Simulation summary

[transition-state theory on ωB97M-V//r2SCAN+rVV10] α-cristobalite SiO2(101) with 4.9 Q3 silanols per nm², etch step (*CH2)2(*O)SiF + HF(g) + HF(g) → (*CH2)(*O)SiF2 + *CH3 + HF(g) (HF breaking the Si-C back bond, with a second HF as the proton's relay; CH2 in place of two of the site's O neighbours), 1.63 nm² surface cell (remark: r2SCAN+rVV10 missed its lab check on barriers): log10 of the rate constant of crossing the barrier in s⁻¹ (from the adsorbed state, 25 °C) = -31.2, log10 of the rate constant of crossing the barrier in s⁻¹ (from the adsorbed state, 250 °C) = -12.6, log10 of the rate constant of crossing the barrier in s⁻¹ (from the adsorbed state, 600 °C) = -2.7
[rev-vdW-DF2] the reaction BHN(C(CH3)(NCH(CH3)2))(CH(CH3)2)* → iPr-amd* + BH* on Co(0001), iPr-amd: N,N'-diisopropylacetamidinate: B-N distance in the transition state (breaking bond) = 2.11 Å, magnitude of the transition state's imaginary frequency (rigid slab) = 177 cm-1, net Bader charge on the adsorbate in the transition state = -0.44 e, zero-point correction to the forward barrier = -0.05 eV
[ωB97X-D3(BJ)] transition state on the gas-phase abstraction pathway from MoOCl3 + H to MoOCl2 + HCl, triplet pathway: Mo-Cl distance (breaking bond) = 2.29 Å, Mo-Cl Mayer bond order (breaking bond) = 0.92, H-Cl distance (forming bond) = 1.84 Å, H-Cl Mayer bond order (forming bond) = 0.21
[PBEsol on rescaled r2SCAN geometries] cobalt monosilicide [P2_13], free-standing (100) slab, 1.1 nm thick,, thickness: 20 atomic layers, both terminations: Co/Si, cut 0.87 Å above the next Co/Si layer, top-face adsorbate: O (ordered, 5.2 atoms/nm²), T: 300 K, current: in-plane <100> axis of higher conductance (remark: not checked against measurements): ballistic conductance per width (Fermi level shifted by -0.2 eV) = 3.57 G₀/nm, ballistic conductance per width (Fermi level shifted by -0.1 eV) = 2.53 G₀/nm, ballistic conductance per width (Fermi level shifted by +0.1 eV) = 3.50 G₀/nm, ballistic conductance per width (Fermi level shifted by +0.2 eV) = 3.06 G₀/nm
[r2SCAN-D4//ωB97X-D3(BJ)] exchange reaction SnCl4(g) + Al(CH3)3(g) → Sn(CH3)Cl3(g) + Al(CH3)2Cl(g) (remark: not checked against measurements): activation enthalpy at 298 K (from separated reactants, singlet path) = -10.7 kJ/mol
[LAK on r2SCAN geometries] low-density a-InGaZnO4 model with ρ = 5.24 g·cm⁻³, In atom (bonded to 4 O at 2.01 to 2.17 Å), sample 2, generated by quenching, no defect introduced (remark: such values missed their lab check, which had only other elements; a learned potential made the glass): quadrupole coupling C_Q of ¹¹⁵In = 266 MHz
[r2SCAN-D4//ωB97X-D3(BJ)] gas-phase dissociative ionization e⁻ + Ti(NH2)(NMe2)2 → Ti(NMe2)2⁺ + NH2 + 2 e⁻ (remark: not checked against measurements): thermochemical threshold energy at 0 K = 9.74 eV
[rev-vdW-DF2] clean monoclinic ZrO2(-111), ordered monolayer of the phosphonic acid C12H27O3P (R-PO(OH)2 → RPO3H* + H*, R = dodecyl, H* on a surface anion), 2.25 molecules/nm², 1 per cell (remark: not checked against measurements; protons moved, so the layer isn't quite the equation's product): reaction energy per molecule (from the uncoated surface and the gas, negative if favourable) = -4.15 eV, reaction energy per area (from the uncoated surface and the gas, negative if favourable) = -9.4 eV/nm²
[RPBE on rev-vdW-DF2 geometries] Ir adatom on a free-standing 1H-TaS2 monolayer with a V_S2 column vacancy (top and bottom S of the same column missing) (remark: the same calculation in r2SCAN+rVV10 missed its lab check): binding energy (at its deepest site, against the free atom, positive if bound) = 7.18 eV, energy relative to the free atom (at the transition state for passing through) = -5.48 eV, energy relative to an adatom on the pristine sheet (at its deepest site) = -2.70 eV, energy relative to an adatom on the pristine sheet (at the transition state for passing through) = -1.00 eV
[PBEsol ΔSCF on r2SCAN+rVV10 geometries] Ru(0001) with one hcp-bound O atom per four top-layer Ru atoms (2×2 periodicity), C atom (bonded to 3 C) of intact adsorbed Pt(MeCp)Me3, coverage 0.99 × 10¹⁴ cm⁻² (remark: not checked against measurements; partly dissociated, with a bond stretched by over 18%): core-level C 1s binding-energy shift (relative to C bonded to 3 C and Pt in gaseous Pt(MeCp)Me3, after adding the adsorbate-free surface's work function) = -1.59 eV
[DFT-PBEsol] a single Sb adatom on bare AlN(10-10), unreacted with the surface (remark: the same calculation in r2SCAN+rVV10 missed its lab check): binding energy against the free atom (positive if bound) = 2.43 eV
[ωB97M-V//ωB97X-D3(BJ)] gaseous ZrCl(NH2)⁻, anion of: amidochlorozirconium: ground-state spin multiplicity = 2
[optB88-vdW//rev-vdW-DF2] the reaction Al(CH3)2Cl* → Al(CH3)2* + Cl* on Al-terminated θ-CuAl2(001) precovered with 15.7 Al per nm², 1.46 nm² cell (remark: the same calculation in rev-vdW-DF2 missed its lab check on clean surfaces' barriers; the surface itself rearranges): activation barrier from the adsorbed reactant = 0.28 eV, reverse activation barrier from the separately adsorbed products = 0.14 eV, energy of the transition state relative to the gas-phase reactant = -0.97 eV, energy of the transition state less that on the clean surface, both relative to the gas = 0.00 eV
[rev-vdW-DF2//r2SCAN+rVV10] InP(110) slab, initially bare, with Cl surface coverage of 2.7 atoms per square nanometre, reaction HCl(g) → Cl(surface) + 1/2 H2(g), 1.47 nm² surface cell (remark: r2SCAN+rVV10 missed its lab check on metals; a rebuilt layer, which a real surface needn't reach): mean reaction energy (from zero up to this coverage) = -0.86 eV
[HSE06 on r2SCAN+rVV10 geometries] tetragonal (P42/nmc) Hf0.5Zr0.5O2 with Ge on 6.25% of the cation sites, clamped to the polar phase's (111) plane at 0% biaxial strain, in its own lowest orientation, one quasi-random Hf15Zr15Ge2O64 cell (remark: not checked against measurements): highest filled level relative to the polar Pca21 film's (aligned at the anions) = -0.10 eV, lowest empty level relative to the polar Pca21 film's (aligned at the anions) = 0.31 eV
[rev-vdW-DF2] Rh(CH2CHCH2)3 adsorbed on Rh(111) precovered with 10.2 O per nm², 1.57 nm² cell: shortest bond from adsorbate C to surface Rh = 2.20 Å, longest Rh-C bond length within the adsorbate = 2.38 Å, longest C-C bond length within the adsorbate = 1.45 Å
[r2SCAN with HSE06 band edges] silicon-I, Ni interstitial (Ni_i), at the chemical-potential limit giving the lowest formation energy, Δμ(Ni) = -1.05 eV (elemental reference) (remark: a lower state may be missing): formation energy with Fermi level at valence band top (charge 0) = 1.81 eV, formation energy with Fermi level in mid gap = 1.81 eV
[optB86b-vdW] vdW bilayer of In2S3 with α-In2Se3-type layers stacked AcBbA BcCaB and their four-coordinate sides in contact, bottom-up stacking notation, uppercase anions (remark: not checked against measurements; a layer's own planes slip at some shifts, so it may keep its form only by symmetry; sensitive to the choice of valence shells): interlayer spacing between the facing atomic planes = 2.969 Å
[LAK on r2SCAN geometries] Ga-Zn-O in the amorphous phase (Ga:Zn at. ratio 1:2), O atom (bonded to 2 Ga and 2 Zn; to 1 Ga and 2 Zn without the defect; 2.84 Å from the defect) at interstitial H (charge -1; as H on metal; nearest metals Ga at 1.5 Å, Zn at 2.2 Å, Zn at 2.3 Å, Zn at 2.9 Å and Zn at 3.4 Å) (remark: such values missed their lab check; a learned potential made the glass; usually not the lowest form at this charge): quadrupole coupling C_Q of ¹⁷O = 2.86 MHz
[ωB97X-D3(BJ)] gaseous Zr(NMe2)2(OH)2, name: bis(dimethylamido)dihydroxozirconium: shortest Zr-N distance (center to ligand) = 2.028 Å, longest Zr-N distance (center to ligand) = 2.040 Å, Zr-O distance (center to ligand) = 1.949 Å, N-Zr-N angle = 106 degrees, smallest N-Zr-O angle = 107 degrees, largest N-Zr-O angle = 112 degrees
[transition-state theory on optB88-vdW//r2SCAN+rVV10] bare Mo(110), tricarbonyl(cycloheptatriene)molybdenum adsorbed on a full inhibitor layer of (dimethylamino)trimethylsilane (bound by SiMe3(NMe2) → SiC5H14N* + ½ H2; 2.0 per nm²), less one molecule per cell,, 1.54 nm² cell, gas at 10 Pa (remark: not checked against measurements; the adsorbed molecule has taken so much charge that it has all but reacted; with estimated vibrations): log10 of the equilibrium fractional coverage by the intact molecule, ignoring reactions (250 °C) = 0.0
[optB88-vdW//rev-vdW-DF2] MoCl4* + Si* → MoCl3* + SiCl* on Si-terminated tetragonal MoSi2(112) (remark: the same calculation in rev-vdW-DF2 missed its lab check; the surface itself rearranges): activation barrier from the separately adsorbed reactants = 0.60 eV
[LAK + Boltzmann transport with a constant mean free path] ScNi2Si2 [I4/mmm], DFT-r2SCAN optimised crystal structure (remark: not checked against measurements): transverse orbital magnetoresistance Δρ/ρ (averaged over three axes, with field times mean free path at 100 T nm) = 0.79 %, transverse orbital magnetoresistance Δρ/ρ (averaged over three axes, with field times mean free path at 1000 T nm) = 26 %, longitudinal orbital magnetoresistance Δρ/ρ (averaged over three axes, with field times mean free path at 100 T nm) = 0.43 %, longitudinal orbital magnetoresistance Δρ/ρ (averaged over three axes, with field times mean free path at 1000 T nm) = 13 %
[DFT-HSE06] baddeleyite-type hafnia, substitutional P impurity at the O site (P_O), O site type: 3 × Hf at mean 2.08 Å, spin polarization 0 μB at q = +7 and 1 μB at q = +6 (remark: it has rearranged away from the named sites; one charge is never the lowest (negative U); an unsure charge correction; the host also self-traps holes; such barriers missed their lab check, and real ones can be far lower): classical capture barrier from the configuration-coordinate curves (hole capture at charge +6) = 0.03 eV, Marcus capture barrier (hole capture at charge +6) = 0.11 eV
[r2SCAN+rVV10] (21-30)-oriented 180° domain wall in Al0.500Ga0.500N with the wurtzite structure, an IDB* broken by a kink at every 2.5 cells, which steps forward by shifting these kinks along, for one random draw of 216 sites with no configurational averaging: lattice constant a (of a single domain) = 3.138 Å, lattice constant c (of a single domain) = 5.083 Å
[r2SCAN+rVV10] TiBr4 adsorbed on hydroxylated α-Al2O3(0001), with 15.3 bridging OH per nm², coverage 0.73 per nm², intact (remark: not checked against measurements): adsorption energy (negative if bound) = -1.51 eV
[r2SCAN-D4//ωB97X-D3(BJ)] gas-phase ion-pair formation e⁻ + nOctSH → CH3CH2CH2CH2CH2CH2CH2CH2S⁺ (rearranged) + H⁻ + e⁻, parent molecule: 1-octanethiol (remark: not checked against measurements): thermochemical threshold energy at 0 K = 9.33 eV
[DFT-r2SCAN] wurtzite ZnO doped with 8.33% Be on the cation sites, σ = 0, single SQS configuration, Zn44Be4O48 (remark: not checked against measurements): static permittivity perpendicular to c (at fixed strain) = 8.72, static permittivity along c (at fixed strain) = 9.59
[a collision-limit estimate on PBE0-D3(BJ)] gas-phase reaction Rh(acac)(cod) → Rh(cod) + acac, acac: acetylacetonato, cod: 1,5-cyclooctadiene (remark: not checked against measurements): log10 of an upper bound on the high-pressure rate constant in s⁻¹ (200 °C) = -23.7, log10 of an upper bound on the high-pressure rate constant in s⁻¹ (300 °C) = -15.7, log10 of an upper bound on the high-pressure rate constant in s⁻¹ (400 °C) = -10.1
[B2GP-PLYP-D3(BJ)//ωB97X-D3(BJ)] gas-phase dissociation GeEtCl3 → GeCl3 + C2H5 (remark: not checked against measurements): bond dissociation energy at 0 K = 3.26 eV
[RPBE] Mo substituting for Si at the coincidence interface of tetragonal MoSi2(110) with bcc Ta(110), one antisite atom per 1.06 nm², matched at 3:7 surface cells, rotated by 24.7°, Ta strained by 1.4% and -3.1% (remark: the same calculation in r2SCAN missed its lab check; an idealized interface, with no sites tried inside the Ta; the conductor would break within itself first): Rice-Wang change in the work of separation per antisite atom (negative if embrittling) (antisite atom on the MoSi2 fracture surface) = -0.92 eV
[r2SCAN + a Boltzmann size-effect model] half-Heusler NiZnSb, (110)-oriented single crystal, current direction [1-10], completely diffuse boundary scattering at the surfaces (remark: not checked against measurements; its bulk resistivity comes from a calculation that missed its lab check): square-wire resistivity at 295 K (5 nm wide) = 29.0 μΩ cm, square-wire resistivity at 295 K (10 nm wide) = 18.0 μΩ cm, square-wire resistivity at 295 K (20 nm wide) = 12.5 μΩ cm